Q: What does r2SCAN give for the (11-20) surface of Sc2SeS (R3m) (5.5 Å film)?
A: The mean density of states in a window of roughly ±0.2 eV centred on EF is 0.626 states/eV per atom.

Q: What does r2SCAN give for Hg at the Ag position (HgAg) (8-fold site) in triclinic Ag2CuAsO4 (P1, No. 1) (1 of 10 replaced)?
A: The substitutional energy is -0.05 eV.

Q: What does HSE06 give for the (11-20) face of trigonal TlCoBiCl6 (P312, No. 149) (10.0 Å thick film)?
A: The calculated electronic band gap is 3.74 eV.

Task: estimate the LDA result for Bi2Te3-type In2Te3.
Answer: mean density of states in a window of roughly ±0.4 eV centred on EF 0.397 states/eV per atom